- α-cristobalite SiO2(101) with a single-silanol density of 4.9 nm⁻², band of the C-C stretch of CH bonded to two C and Hf (mixed with the bend of CH bonded to two C and Hf; C-C stretch of CH3 bonded to C; the highest in wavenumber of 3 such; 2 modes per cell) at the reacting site after the step O-H* + Hf(MeCp)2Me(OMe) → O-Hf(MeCp)2Me* + MeOH, 1.6 nm² cell: DFT (PBEsol) (remark: not checked against measurements; the product may have lower forms) IIR per cell (E ⊥ surface) 2.0 km/mol
- bare rutile SnO2(110), band of the Mo-O stretch of O bonded to Mo (one mode per cell) at the reacting site after the step MoO2Cl2 → MoO2Cl* + Cl*, 1.3 nm² cell: DFT (PBEsol) (remark: not checked against measurements; the product may have lower forms) IIR per cell (E ⊥ surface) 72 km/mol
- fully passivated Ge(100)-2×1 with one SH on each dimer atom along one side of the row and one H on each along the other, band of the bend of SH bonded to Ge (the higher in wavenumber of 2 such; one mode per cell) at the reacting site before the step S-H* + HfCl4 → S-HfCl3* + HCl, 1.3 nm² cell: rev-vdW-DF2 (remark: not checked against measurements) IIR per cell (E ⊥ surface) 0.3 km/mol
- H/Si(001)-(2×1) (fully covered apart from the reacting sites), band of the symmetric Ge-Si stretch of Si bonded to two Cl and two Ge (mixed with the symmetric Si-Cl stretch of Cl bonded to Si; one mode per cell) at the reacting site after the step SiCl2(g) → SiCl2* (at the two atoms of one dimer (bare Ge and bare Ge)), 2.4 nm² cell: r2SCAN+rVV10 (remark: not checked against measurements; the product may have lower forms; less sure, as it couples to atoms that were held) IIR per cell (E ⊥ surface) 2.0 km/mol
- bare (110)-oriented Mo, band of the in-plane vibration of H bonded to three Mo (the lower in wavenumber of 2 such; one mode per cell) at the reacting site after the step aniline → NHPh* + H* (aniline dissociates at a bond to H), 1.1 nm² cell: r2SCAN+rVV10 (remark: not checked against measurements; the product may have lower forms) IIR per cell (E ⊥ surface) 0.5 km/mol
- β-Si3N4(0001) with NH2 and NH coverages of 6.0 and 6.0 nm⁻², band of the bend of NH bonded to Mo and N (mixed with the motion of the slab's own bonds; the lower in wavenumber of 2 such; 2 modes per cell) at the reacting site after the step N-MoF5* + N2H4 → N-MoF4(NHNH2)* + HF (earlier: MoF6 binds at N-H and loses F as HF; one surface proton had also moved), 1.5 nm² cell: DFT (PBEsol) (remark: not checked against measurements; the product may have lower forms; less sure, as it couples to atoms that were held) IIR per cell (E ⊥ surface) 4.7 km/mol
- bare (111)-oriented Ir, band of the bend of CH bonded to two C and Ir (mixed with the C-C stretch of CH bonded to two C and Ir; the 3rd highest in wavenumber of 5 such; 2 modes per cell) at the reacting site before the step C5H5* + H* → CpH (earlier: CpH dissociates at a bond to H), 1.0 nm² cell: r2SCAN+rVV10 (remark: not checked against measurements) IIR per cell (E ⊥ surface) 0.3 km/mol
- hydroxylated α-Al2O3(0001), with 15.3 bridging OH per nm², band of the O-H stretch of hydrogen-bonded OH bonded to two Al (one mode per cell) at the reacting site before the step Ru(dmbd)(CO)3 → Ru(dmbd)(CO)2* + CO (dmbd = 2,3-dimethylbutadiene), 1.4 nm² cell: DFT (PBEsol) (remark: not checked against measurements) IIR per cell (E ⊥ surface) 0.2 km/mol
- bare TiN(100), band of the antisymmetric Ti-N stretch of N bonded to Mo and five Ti (mixed with the N-Mo stretch of Mo bonded to Cl, N and two O; the higher in wavenumber of 2 such; one mode per cell) at the reacting site after the step MoO2Cl2 → MoO2Cl* + Cl*, 1.2 nm² cell: DFT (PBEsol) (remark: not checked against measurements; the product may have lower forms) IIR per cell (E ⊥ surface) 0.1 km/mol
- bare (0001)-oriented Ru, band of the symmetric Ru-C stretch of CH2 bonded to C and two Ru (one mode per cell) at the reacting site after the step Et* → CH2=CH2* + H* (earlier: Et is adsorbed alone), 1.0 nm² cell: rev-vdW-DF2 (remark: not checked against measurements; the product may have lower forms) IIR per cell (E ⊥ surface) 0.2 km/mol
- amorphous InGaZnO4 with 6.9 OH per nm², band of the Hf-O stretch of O bonded to Hf and two Zn (mixed with the Zn-O stretch of O bonded to Hf and two Zn; skeletal bend at Zn bonded to four O; one mode per cell) at the reacting site after the step O-HfCl3* + H2O → O-HfCl2(OH)* + HCl (earlier: HfCl4 binds at O-H and loses Cl as HCl), 1.2 nm² cell: DFT (PBEsol) (remark: not checked against measurements; one small patch, and a learned potential made the glass; other bonds also changed, which the equation doesn't show; the product may have lower forms) IIR per cell (E ⊥ surface) 16 km/mol
- bare (111)-oriented Rh, band of the bend of CH bonded to two C and Ru (the 2nd highest in wavenumber of 6 such; one mode per cell) at the reacting site after the step RuCp2 → Ru(C5H5)* + C5H5*, 1.0 nm² cell: DFT (PBEsol) (remark: not checked against measurements; the product may have lower forms) IIR per cell (E ⊥ surface) 0.0 km/mol
- bare (-111) surface of monoclinic ZrO2, band of the rock of CH3 bonded to Si (the higher in wavenumber of 2 such; 3 modes per cell) at the reacting site after the step SiMe3(NMe2) → SiMe3* + NMe2*, 1.3 nm² cell: DFT (PBEsol) (remark: not checked against measurements; the product may have lower forms) IIR per cell (E ⊥ surface) 7.3 km/mol